| Compound | Symmetry | Theory | Formation energy [eV per atom] |
|---|---|---|---|
| NdCoGe3 | I4mm | r2SCAN | -0.52 |
| NiMgTl₂F₆ | Fm3̄m | r²SCAN+U | -2.63 |
| Zn₆Au₅Pd | Immm | r2SCAN | -0.28 |
| Pt₃IrZr₂Si₄ | P4̄m2 | r2SCAN | -1.01 |